Simulation summary

Task: estimate the r2SCAN ΔSCF on r2SCAN+rVV10 geometries result for a surface Hf atom (bonded to 7 O; 1.5 Å below the adsorbate-free surface's top heavy atom) beside intact adsorbed WCl6 on OH-terminated m-HfO2(-111) (terminal OH: 2.3 nm⁻², bridging OH: 2.3 nm⁻²) (0.76 nm⁻² coverage) (remark: its lab check passed, but had no case like this; its calibration, in a metal, may not carry over; at best metastable, as a reacted form is lower; a bond of the surface opens; less sure for a transition metal in a compound).
Answer: Hf 4f7/2 binding energy (referenced to the vacuum level of the adsorbate-free surface, calibrated to one measured line) 21.05 eV